LaV0.875Sc0.125O3 in P21/c, random alloy by r2SCAN+U -> ΔH$_{f}$ -3.34 eV/atom
orthorhombic ordered CdTe$_{0.25}$Se$_{0.75}$ in Pmm2, No. 25, (010) surface, outermost layer CdTe, subsurface CdSe, from the bulk band edges by r2SCAN+rVV10 -> valence band maximum below the vacuum level 5.64 eV